Computed values

Al₄Ca₇Ge₆ in Cmmm, orthorhombic by r²SCAN -> shear modulus G 38 GPa, modulus of elasticity in tension 92 GPa
CuInSi2As4 in I-4 by r2SCAN+rVV10 -> shear modulus G 44 GPa, modulus of elasticity in tension 111 GPa
AlLaN₂ in P2₁/c, monoclinic by r²SCAN -> shear modulus G 45 GPa, modulus of elasticity in tension 119 GPa
LiWN2 in P63/mmc by r²SCAN -> shear modulus G 92 GPa, modulus of elasticity in tension 236 GPa
MgHf4Nb6Sn4C8 in P2/m by r²SCAN -> shear modulus G 80 GPa, modulus of elasticity in tension 201 GPa
Pd₃Te₂ in Cmcm, orthorhombic by GGA-PBEsol -> shear modulus G 29 GPa, modulus of elasticity in tension 82 GPa
Ga₂InTi₆ in C2/m, monoclinic by r²SCAN -> shear modulus G 63 GPa, modulus of elasticity in tension 160 GPa
SrLaAgHgO4 in P2/m by r²SCAN -> shear modulus G 19 GPa, modulus of elasticity in tension 54 GPa
Al₂PtNi₂Ge in P4/mmm, tetragonal by r²SCAN -> shear modulus G 29 GPa, modulus of elasticity in tension 83 GPa
Be₂PdRu in Pmma, orthorhombic by GGA-PBEsol -> shear modulus G 103 GPa, modulus of elasticity in tension 267 GPa
Hf5Os6Ga2 in I4/mmm by GGA-PBEsol -> shear modulus G 128 GPa, modulus of elasticity in tension 326 GPa
Hf₂CaN₂ in R3̄m, rhombohedral by r²SCAN -> shear modulus G 106 GPa, modulus of elasticity in tension 258 GPa